Relaxed structures from a DFT study of the step O-H* + (O)2Hf(C5H5)(NMe2)* → (O)3Hf(C5H5)* + HNMe2 (earlier: HfCp(NMe2)3 binds at O-H and loses NMe2 as HNMe2, then the grafted group loses NMe2 as HNMe2 to another O-H) on amorphous SiO2 with 4.1 OH per nm²

They can include metastable forms, forms that only their symmetry keeps from distorting, and reference structures, such as a clean host or a free molecule. Many lattices were held, and may come from another functional. Learned potentials proposed many of the starting structures, and made any amorphous part.

A slab (7 C, 21 H, 1 Hf, 1 N, 60 O and 29 Si atoms), relaxed in r2SCAN+rVV10 with the first 34 atoms held:
119
Lattice="12.0481 0 0 -0.1842 12.0409 0 0 0 23" pbc="T T F"
H 6.495 8.504 4.75
H 5.891 4.253 4.939
H 1.397 2.37 4.971
H 11.44 11.547 4.986
O 0.269 11.59 5.368
O 0.771 2.226 5.683
O 8.161 3.645 5.842
H 10.634 4.226 5.962
Si 6.606 3.958 6.186
Si 6.571 8.685 6.199
Si 0.771 0.764 6.404
O 7.192 10.182 6.494
H 2.94 4.14 6.634
Si 9.444 3.98 6.777
O 7.549 7.546 6.842
O 5.076 8.57 6.836
O 5.941 2.668 6.898
O 2.237 0.405 6.96
O 6.488 5.182 7.231
O 9.145 0.083 7.454
O 11.695 0.874 7.534
O 9.067 5.368 7.56
O 3.884 10.753 7.625
O 9.703 2.679 7.701
Si 7.654 6.183 7.718
Si 7.948 10.878 7.75
Si 3.326 0.06 8.096
Si 10.2 1.178 8.051
Si 4.285 9.267 8.062
O 8.806 9.659 8.397
O 2.968 8.441 8.585
O 6.863 11.426 8.851
O 5.329 9.28 9.312
O 2.308 11.819 9.435
Si 3.022 4.292 8.068
O 3.041 5.89 8.17
O 4.468 1.164 8.407
Si 5.358 2.515 8.415
O 4.386 3.751 8.741
O 1.814 3.571 8.874
O 7.324 6.413 9.288
Si 2.857 7.006 9.29
O 6.509 2.616 9.559
O 10.339 1.104 9.65
O 1.393 6.75 9.942
Si 9.167 9.494 9.991
O 11.723 3.301 10.236
O 4.128 7.013 10.312
O 9.006 3.218 10.447
Si 1.292 3.298 10.386
O 10.613 10.058 10.394
O 8.992 7.97 10.467
Si 7.076 11.506 10.459
Si 10.423 2.418 10.602
Si 7.598 2.449 10.747
Si 7.656 7.079 10.717
Si 4.955 8.386 10.654
O 7.946 0.873 10.803
Si 1.993 0.26 10.892
O 8.117 10.356 10.868
O 1.921 1.898 10.956
O 6.396 7.977 11.243
O 0.326 11.76 11.152
O 1.716 4.561 11.346
Si 1.163 6.102 11.414
O 5.815 11.353 11.465
O 3.967 9.233 11.604
Si 11.38 10.627 11.703
O 7.951 6.052 11.926
O 11.697 6.094 11.991
O 2.737 11.582 12.02
O 10.646 1.943 12.108
O 7.134 2.808 12.259
O 0.091 9.326 12.305
O 1.933 7.189 12.359
Si 3.339 10.231 12.711
O 10.447 11.397 12.818
Si 1.12 8.38 13.143
Si 5.901 11.315 13.118
Si 10.307 0.906 13.296
H 8.004 10.617 13.432
H 3.083 2.092 13.455
Si 11.236 6.367 13.549
Si 8.267 6.465 13.48
O 9.779 7.059 13.53
O 8.719 1.015 13.6
Si 7.338 1.9 13.618
O 2.261 9.424 13.631
O 7.101 10.335 13.624
O 6.175 0.778 13.668
O 4.536 10.682 13.686
H 3.066 4.542 13.779
H 7.098 8.392 13.836
O 7.19 7.466 14.111
O 0.212 7.503 14.184
H 1.852 1.104 14.266
O 11.196 4.958 14.338
C 2.491 1.985 14.373
O 8.295 5.124 14.417
O 11.164 1.463 14.535
N 1.689 3.174 14.603
H 9.215 4.877 14.611
C 2.519 4.363 14.715
H 7.447 3.75 14.814
O 7.209 2.806 14.929
H 1.913 5.253 14.919
H 3.198 1.804 15.198
Hf 11.825 3.228 15.204
H 3.26 4.266 15.522
H 9.593 4.688 17.023
H 9.587 2.01 17.137
C 10.456 4.056 17.187
C 10.451 2.648 17.265
C 11.794 4.503 17.346
H 0.079 5.531 17.318
H 0.067 1.188 17.535
C 11.785 2.216 17.465
C 0.568 3.364 17.531
H 1.638 3.368 17.683

A slab (7 C, 21 H, 1 Hf, 1 N, 60 O and 29 Si atoms), relaxed in rev-vdW-DF2 with the first 34 atoms held:
119
Lattice="12.0481 0 0 -0.1842 12.0409 0 0 0 23" pbc="T T F"
H 6.495 8.504 4.75
H 5.891 4.253 4.939
H 1.397 2.37 4.971
H 11.44 11.547 4.986
O 0.269 11.59 5.368
O 0.771 2.226 5.683
O 8.161 3.645 5.842
H 10.634 4.226 5.962
Si 6.606 3.958 6.186
Si 6.571 8.685 6.199
Si 0.771 0.764 6.404
O 7.192 10.182 6.494
H 2.94 4.14 6.634
Si 9.444 3.98 6.777
O 7.549 7.546 6.842
O 5.076 8.57 6.836
O 5.941 2.668 6.898
O 2.237 0.405 6.96
O 6.488 5.182 7.231
O 9.145 0.083 7.454
O 11.695 0.874 7.534
O 9.067 5.368 7.56
O 3.884 10.753 7.625
O 9.703 2.679 7.701
Si 7.654 6.183 7.718
Si 7.948 10.878 7.75
Si 3.326 0.06 8.096
Si 10.2 1.178 8.051
Si 4.285 9.267 8.062
O 8.806 9.659 8.397
O 2.968 8.441 8.585
O 6.863 11.426 8.851
O 5.329 9.28 9.312
O 2.308 11.819 9.435
Si 3.004 4.286 8.071
O 2.965 5.895 8.164
O 4.472 1.169 8.427
Si 5.359 2.532 8.431
O 4.388 3.783 8.762
O 1.8 3.529 8.871
O 7.316 6.397 9.304
Si 2.83 7.008 9.309
O 6.513 2.637 9.583
O 10.339 1.103 9.666
O 1.361 6.789 9.993
Si 9.185 9.482 9.998
O 11.722 3.323 10.266
O 4.131 6.983 10.315
Si 1.302 3.294 10.409
O 10.642 10.053 10.396
O 9.005 3.242 10.492
O 9.021 7.945 10.478
Si 7.079 11.501 10.474
Si 10.424 2.421 10.634
Si 7.665 7.062 10.742
Si 4.953 8.373 10.662
O 7.949 0.876 10.842
Si 7.589 2.464 10.792
Si 2.017 0.254 10.918
O 8.131 10.345 10.889
O 1.947 1.9 11
O 0.342 11.755 11.204
O 6.403 7.979 11.27
O 1.75 4.564 11.367
Si 1.164 6.102 11.468
O 5.815 11.333 11.496
O 3.942 9.209 11.619
Si 11.383 10.612 11.74
O 7.954 6.035 11.97
O 10.669 1.942 12.149
O 11.692 6.072 12.062
O 2.78 11.592 12.056
O 7.106 2.823 12.31
O 1.953 7.172 12.435
O 0.078 9.293 12.351
Si 3.354 10.218 12.752
O 10.429 11.378 12.862
Si 1.123 8.37 13.216
Si 5.93 11.292 13.161
Si 10.317 0.905 13.349
H 3.132 2.119 13.531
Si 8.253 6.46 13.541
H 8.063 10.597 13.454
Si 11.231 6.36 13.631
O 9.771 7.078 13.601
O 6.164 0.763 13.726
O 8.722 1.039 13.669
Si 7.319 1.912 13.683
O 2.26 9.439 13.699
O 7.153 10.317 13.668
O 4.57 10.626 13.741
H 3.115 4.58 13.88
H 7.095 8.404 13.913
O 7.153 7.457 14.172
H 1.892 1.117 14.344
O 0.219 7.495 14.279
O 11.176 4.944 14.434
C 2.535 2.005 14.456
O 8.299 5.11 14.486
O 11.198 1.45 14.593
N 1.729 3.197 14.694
H 9.237 4.869 14.668
C 2.561 4.389 14.82
H 7.431 3.764 14.898
O 7.155 2.817 15.006
H 1.952 5.285 15.035
H 3.248 1.82 15.286
Hf 11.853 3.215 15.291
H 3.309 4.281 15.633
H 9.652 4.706 17.148
H 9.577 2.013 17.221
C 10.506 4.045 17.3
C 10.464 2.632 17.353
H 0.174 5.484 17.447
C 11.793 2.16 17.541
C 11.861 4.456 17.458
H 0.05 1.116 17.594
C 0.61 3.289 17.62
H 1.688 3.264 17.773

A slab (7 C, 21 H, 1 Hf, 1 N, 60 O and 29 Si atoms), relaxed in PBEsol with the first 34 atoms held:
119
Lattice="12.0481 0 0 -0.1842 12.0409 0 0 0 23" pbc="T T F"
H 6.495 8.504 4.75
H 5.891 4.253 4.939
H 1.397 2.37 4.971
H 11.44 11.547 4.986
O 0.269 11.59 5.368
O 0.771 2.226 5.683
O 8.161 3.645 5.842
H 10.634 4.226 5.962
Si 6.606 3.958 6.186
Si 6.571 8.685 6.199
Si 0.771 0.764 6.404
O 7.192 10.182 6.494
H 2.94 4.14 6.634
Si 9.444 3.98 6.777
O 7.549 7.546 6.842
O 5.076 8.57 6.836
O 5.941 2.668 6.898
O 2.237 0.405 6.96
O 6.488 5.182 7.231
O 9.145 0.083 7.454
O 11.695 0.874 7.534
O 9.067 5.368 7.56
O 3.884 10.753 7.625
O 9.703 2.679 7.701
Si 7.654 6.183 7.718
Si 7.948 10.878 7.75
Si 3.326 0.06 8.096
Si 10.2 1.178 8.051
Si 4.285 9.267 8.062
O 8.806 9.659 8.397
O 2.968 8.441 8.585
O 6.863 11.426 8.851
O 5.329 9.28 9.312
O 2.308 11.819 9.435
Si 3.011 4.289 8.08
O 2.982 5.897 8.172
O 4.469 1.171 8.409
Si 5.358 2.529 8.424
O 4.393 3.778 8.761
O 1.808 3.546 8.887
O 7.324 6.395 9.302
Si 2.836 7.01 9.314
O 6.509 2.618 9.576
O 10.351 1.096 9.659
O 1.372 6.773 9.999
Si 9.17 9.488 10
O 11.726 3.313 10.271
O 4.125 6.994 10.326
Si 1.302 3.294 10.415
O 10.62 10.052 10.423
O 9.011 3.23 10.464
O 9.014 7.949 10.464
Si 7.077 11.497 10.472
Si 10.426 2.411 10.623
Si 7.662 7.073 10.735
Si 4.951 8.38 10.659
O 7.969 0.864 10.814
Si 7.603 2.444 10.765
Si 2.007 0.254 10.91
O 8.108 10.332 10.891
O 1.938 1.896 10.998
O 0.335 11.748 11.174
O 6.396 7.976 11.258
O 1.748 4.554 11.382
Si 1.18 6.096 11.477
O 5.816 11.365 11.5
O 3.961 9.224 11.623
Si 11.391 10.612 11.744
O 7.957 6.063 11.972
O 2.759 11.59 12.049
O 10.653 1.934 12.137
O 11.716 6.059 12.084
O 7.13 2.806 12.28
O 0.098 9.299 12.345
O 1.969 7.172 12.431
Si 3.352 10.229 12.744
O 10.478 11.385 12.887
Si 1.137 8.371 13.204
Si 5.915 11.327 13.161
Si 10.316 0.904 13.34
Si 8.27 6.517 13.528
O 8.711 0.968 13.628
Si 11.243 6.376 13.638
O 9.796 7.108 13.576
H 8.027 10.714 13.57
O 6.163 0.795 13.736
Si 7.351 1.906 13.652
O 2.274 9.434 13.691
O 7.127 10.35 13.681
O 4.552 10.67 13.735
H 3.06 2.211 13.788
H 7.15 8.495 13.886
O 7.2 7.545 14.148
H 3.017 4.659 14.308
O 0.235 7.507 14.275
H 1.812 1.16 14.524
O 11.139 4.982 14.473
O 8.307 5.178 14.49
O 11.141 1.498 14.597
C 2.438 2.051 14.693
H 9.258 4.962 14.671
H 7.539 3.808 14.796
O 7.281 2.85 14.949
N 1.618 3.213 14.963
C 2.415 4.399 15.204
Hf 11.707 3.244 15.382
H 1.78 5.275 15.436
H 3.133 1.835 15.532
H 3.122 4.256 16.049
H 9.153 2.207 17.019
H 9.472 4.877 17.05
C 10.077 2.735 17.265
C 10.248 4.138 17.263
H 11.54 1.073 17.61
C 11.333 2.143 17.565
C 11.607 4.421 17.566
H 0.008 5.414 17.627
C 0.231 3.185 17.764
H 1.285 3.059 18.019

A slab (5 C, 14 H, 1 Hf, 60 O and 29 Si atoms), relaxed in r2SCAN+rVV10 with the first 34 atoms held:
109
Lattice="12.0481 0 0 -0.1842 12.0409 0 0 0 23" pbc="T T F"
H 6.495 8.504 4.75
H 5.891 4.253 4.939
H 1.397 2.37 4.971
H 11.44 11.547 4.986
O 0.269 11.59 5.368
O 0.771 2.226 5.683
O 8.161 3.645 5.842
H 10.634 4.226 5.962
Si 6.606 3.958 6.186
Si 6.571 8.685 6.199
Si 0.771 0.764 6.404
O 7.192 10.182 6.494
H 2.94 4.14 6.634
Si 9.444 3.98 6.777
O 7.549 7.546 6.842
O 5.076 8.57 6.836
O 5.941 2.668 6.898
O 2.237 0.405 6.96
O 6.488 5.182 7.231
O 9.145 0.083 7.454
O 11.695 0.874 7.534
O 9.067 5.368 7.56
O 3.884 10.753 7.625
O 9.703 2.679 7.701
Si 7.654 6.183 7.718
Si 7.948 10.878 7.75
Si 3.326 0.06 8.096
Si 10.2 1.178 8.051
Si 4.285 9.267 8.062
O 8.806 9.659 8.397
O 2.968 8.441 8.585
O 6.863 11.426 8.851
O 5.329 9.28 9.312
O 2.308 11.819 9.435
Si 3.018 4.303 8.067
O 3.049 5.9 8.172
O 4.465 1.163 8.402
Si 5.346 2.516 8.401
O 4.376 3.748 8.74
O 1.801 3.607 8.875
O 7.341 6.437 9.282
Si 2.859 7.012 9.295
O 6.52 2.613 9.508
O 10.327 1.112 9.649
O 1.392 6.766 9.944
Si 9.148 9.511 10.002
O 11.712 3.319 10.22
O 4.128 7.018 10.32
O 8.991 3.229 10.434
Si 1.282 3.326 10.386
O 10.569 10.132 10.411
O 9.005 7.987 10.503
Si 7.054 11.522 10.459
Si 10.412 2.437 10.585
Si 7.579 2.464 10.713
Si 7.702 7.044 10.73
Si 4.982 8.374 10.665
O 7.931 0.888 10.812
Si 1.986 0.288 10.884
O 1.93 1.929 10.942
O 8.073 10.35 10.874
O 0.299 11.837 11.148
O 6.405 7.886 11.282
O 1.682 4.589 11.359
Si 1.143 6.136 11.42
O 5.786 11.377 11.448
O 4.011 9.231 11.628
Si 11.344 10.719 11.709
O 8.075 5.902 11.809
O 11.675 6.151 12.002
O 2.727 11.589 11.997
O 10.64 1.964 12.085
O 7.022 2.874 12.177
O 0.079 9.426 12.289
O 1.887 7.243 12.366
Si 3.351 10.256 12.702
O 10.401 11.479 12.838
Si 1.089 8.464 13.127
Si 5.885 11.364 13.107
H 7.963 10.52 13.221
Si 10.218 0.985 13.291
Si 8.562 5.64 13.338
O 6.094 0.847 13.609
O 8.626 1.166 13.583
Si 7.217 2.002 13.557
Si 11.346 6.358 13.609
O 2.259 9.467 13.618
O 7.099 10.438 13.636
O 9.159 4.175 13.683
O 9.756 6.692 13.71
O 4.526 10.723 13.689
H 6.605 6.455 14.112
O 0.137 7.654 14.173
O 7.274 5.802 14.334
O 11.739 5.001 14.39
O 10.97 1.66 14.553
H 6.97 3.882 14.729
O 6.952 2.922 14.853
Hf 10.519 3.565 15.001
H 8.114 4.794 16.588
C 9.053 4.325 16.847
H 8.519 2.163 16.943
H 10.461 6.051 16.923
C 10.286 4.99 17.035
C 9.268 2.935 17.05
C 11.267 4.013 17.341
C 10.632 2.748 17.368
H 11.117 1.797 17.533
H 0.271 4.204 17.504

A slab (5 C, 14 H, 1 Hf, 60 O and 29 Si atoms), relaxed in rev-vdW-DF2 with the first 34 atoms held:
109
Lattice="12.0481 0 0 -0.1842 12.0409 0 0 0 23" pbc="T T F"
H 6.495 8.504 4.75
H 5.891 4.253 4.939
H 1.397 2.37 4.971
H 11.44 11.547 4.986
O 0.269 11.59 5.368
O 0.771 2.226 5.683
O 8.161 3.645 5.842
H 10.634 4.226 5.962
Si 6.606 3.958 6.186
Si 6.571 8.685 6.199
Si 0.771 0.764 6.404
O 7.192 10.182 6.494
H 2.94 4.14 6.634
Si 9.444 3.98 6.777
O 7.549 7.546 6.842
O 5.076 8.57 6.836
O 5.941 2.668 6.898
O 2.237 0.405 6.96
O 6.488 5.182 7.231
O 9.145 0.083 7.454
O 11.695 0.874 7.534
O 9.067 5.368 7.56
O 3.884 10.753 7.625
O 9.703 2.679 7.701
Si 7.654 6.183 7.718
Si 7.948 10.878 7.75
Si 3.326 0.06 8.096
Si 10.2 1.178 8.051
Si 4.285 9.267 8.062
O 8.806 9.659 8.397
O 2.968 8.441 8.585
O 6.863 11.426 8.851
O 5.329 9.28 9.312
O 2.308 11.819 9.435
Si 3 4.299 8.07
O 2.977 5.907 8.165
O 4.47 1.167 8.423
Si 5.346 2.532 8.416
O 4.377 3.78 8.762
O 1.785 3.571 8.875
O 7.332 6.424 9.297
Si 2.834 7.014 9.316
O 6.527 2.636 9.527
O 10.328 1.11 9.664
O 1.362 6.803 9.997
Si 9.167 9.501 10.009
O 11.712 3.339 10.254
O 4.131 6.989 10.326
Si 1.292 3.325 10.413
O 10.598 10.132 10.409
O 8.991 3.254 10.472
O 9.035 7.965 10.515
Si 7.057 11.517 10.474
Si 10.412 2.439 10.616
Si 4.981 8.363 10.675
O 7.933 0.892 10.85
Si 7.572 2.48 10.753
Si 7.711 7.03 10.754
Si 2.01 0.285 10.909
O 8.087 10.341 10.895
O 1.961 1.934 10.984
O 0.313 11.842 11.196
O 6.412 7.888 11.313
O 1.711 4.595 11.387
Si 1.141 6.14 11.478
O 5.786 11.356 11.478
O 3.988 9.208 11.646
Si 11.348 10.71 11.743
O 8.077 5.885 11.852
O 2.767 11.598 12.031
O 10.65 1.963 12.128
O 11.666 6.14 12.075
O 6.997 2.895 12.221
O 0.071 9.4 12.329
O 1.905 7.227 12.45
Si 3.366 10.246 12.745
O 10.383 11.461 12.881
Si 5.914 11.344 13.149
Si 1.091 8.461 13.199
Si 10.217 0.984 13.344
H 8.02 10.517 13.252
Si 8.542 5.642 13.403
O 8.617 1.183 13.65
Si 7.192 2.017 13.614
O 6.075 0.838 13.656
Si 11.338 6.358 13.695
O 2.258 9.484 13.689
O 7.152 10.431 13.682
O 4.561 10.672 13.745
O 9.143 4.17 13.774
O 9.737 6.709 13.789
H 6.556 6.466 14.154
O 0.136 7.661 14.268
O 7.229 5.806 14.391
O 11.733 4.995 14.49
O 10.983 1.65 14.617
H 6.898 3.908 14.79
O 6.89 2.937 14.918
Hf 10.508 3.552 15.093
H 8.094 4.777 16.698
H 8.494 2.127 17.025
C 9.039 4.3 16.952
C 9.25 2.902 17.139
C 10.278 4.962 17.149
H 10.457 6.032 17.05
C 11.26 3.975 17.446
C 10.619 2.706 17.457
H 11.106 1.745 17.615
H 0.272 4.163 17.613

A slab (5 C, 14 H, 1 Hf, 60 O and 29 Si atoms), relaxed in PBEsol with the first 34 atoms held:
109
Lattice="12.0481 0 0 -0.1842 12.0409 0 0 0 23" pbc="T T F"
H 6.495 8.504 4.75
H 5.891 4.253 4.939
H 1.397 2.37 4.971
H 11.44 11.547 4.986
O 0.269 11.59 5.368
O 0.771 2.226 5.683
O 8.161 3.645 5.842
H 10.634 4.226 5.962
Si 6.606 3.958 6.186
Si 6.571 8.685 6.199
Si 0.771 0.764 6.404
O 7.192 10.182 6.494
H 2.94 4.14 6.634
Si 9.444 3.98 6.777
O 7.549 7.546 6.842
O 5.076 8.57 6.836
O 5.941 2.668 6.898
O 2.237 0.405 6.96
O 6.488 5.182 7.231
O 9.145 0.083 7.454
O 11.695 0.874 7.534
O 9.067 5.368 7.56
O 3.884 10.753 7.625
O 9.703 2.679 7.701
Si 7.654 6.183 7.718
Si 7.948 10.878 7.75
Si 3.326 0.06 8.096
Si 10.2 1.178 8.051
Si 4.285 9.267 8.062
O 8.806 9.659 8.397
O 2.968 8.441 8.585
O 6.863 11.426 8.851
O 5.329 9.28 9.312
O 2.308 11.819 9.435
Si 3.008 4.301 8.079
O 2.999 5.907 8.172
O 4.467 1.168 8.405
Si 5.346 2.528 8.411
O 4.383 3.774 8.762
O 1.792 3.586 8.887
O 7.343 6.418 9.296
Si 2.841 7.015 9.318
O 6.521 2.614 9.525
O 10.335 1.104 9.659
O 1.37 6.789 9.989
Si 9.152 9.506 10.011
O 11.712 3.334 10.249
O 4.125 7 10.336
O 8.993 3.243 10.448
Si 1.288 3.325 10.414
O 10.578 10.128 10.433
O 9.025 7.97 10.507
Si 7.052 11.517 10.471
Si 10.413 2.433 10.604
Si 7.581 2.465 10.737
Si 7.709 7.035 10.748
Si 4.98 8.37 10.671
O 7.945 0.883 10.838
Si 1.998 0.283 10.902
O 8.066 10.332 10.899
O 1.944 1.928 10.977
O 0.306 11.831 11.18
O 6.407 7.881 11.299
O 1.705 4.589 11.391
Si 1.151 6.137 11.474
O 5.777 11.381 11.469
O 4.012 9.219 11.655
Si 11.343 10.714 11.75
O 8.081 5.904 11.854
O 2.75 11.593 12.02
O 10.647 1.961 12.113
O 11.682 6.134 12.077
O 7.014 2.894 12.199
O 0.068 9.411 12.343
O 1.912 7.237 12.428
Si 3.364 10.254 12.737
O 10.394 11.473 12.886
Si 5.898 11.375 13.137
Si 1.095 8.46 13.186
H 7.978 10.521 13.199
Si 10.216 0.993 13.334
Si 8.568 5.639 13.392
O 6.075 0.866 13.648
O 8.62 1.182 13.637
Si 7.205 2.028 13.595
O 9.17 4.168 13.748
Si 11.356 6.351 13.692
O 2.267 9.477 13.675
O 7.128 10.459 13.67
O 4.542 10.717 13.739
O 9.757 6.705 13.781
H 6.564 6.401 14.142
O 0.153 7.654 14.259
O 7.264 5.774 14.391
O 11.739 4.996 14.498
O 10.983 1.665 14.6
H 6.966 3.938 14.747
O 6.907 2.964 14.882
Hf 10.511 3.555 15.08
H 8.162 4.888 16.652
H 8.389 2.217 16.932
C 9.073 4.349 16.919
C 9.194 2.939 17.081
C 10.346 4.926 17.149
H 10.595 5.986 17.075
C 10.54 2.651 17.412
C 11.257 3.875 17.438
H 10.964 1.656 17.554
H 0.278 3.993 17.626
